Pn-3m SiC2N4(111) on Pnma SrCaSi(001) was studied in r2SCAN+rVV10, where its work of separation W_sep equals 1.68 J m⁻², its minimum interfacial distance equals 2.25 angstrom and its interfacial dipole shift equals 0.43 eV. Within r2SCAN+rVV10, the interface between Mo(110) and Ti-terminated tetragonal perovskite-structured PbTiO₃(100) (remark: this method failed its lab check) is found to have a work of separation W_sep of 2.26 J m⁻², a work of adhesion (lesser of the work of separation and twice the metal surface energy) of 2.26 J m⁻² and a Young contact angle θY of 109 deg.